DFT results

Tricarbonyl(cycloheptatriene)molybdenum adsorbed on a full inhibitor layer of acetic acid (bound by AcOH + OH* → C2H3O2* + H2O; 3.4 per nm²) on amorphous SiO2 with 4.1 OH per nm² (1.45 nm² cell, gas at 10 Pa) was studied in transition-state theory on optB88-vdW//r2SCAN+rVV10 (remark: not checked against measurements; one patch of a glass that a learned potential made; the slab has a lower form; with estimated vibrations), where its log10 of the equilibrium fractional coverage by the intact molecule, ignoring reactions (250 °C) equals -5.7.